DFT results

RPBE on rescaled r2SCAN geometries predicts that the Ru-O pair (Ru on Ni's site and O off-centre on a vacant Ni site) in NiAl (Pm-3m) (CsCl type structure, 108-site supercell) (remark: not checked against measurements; may include binding to the vacancy beside O; only an order of magnitude, with no vibrational entropy) has a log10 of the equilibrium pairing constant (the pairs' concentration over the product of the lone atoms', all per host atom, in dilute solution at 100 °C) of 2.6 and a log10 of the equilibrium pairing constant (the pairs' concentration over the product of the lone atoms', all per host atom, in dilute solution at 400 °C) of 2.1.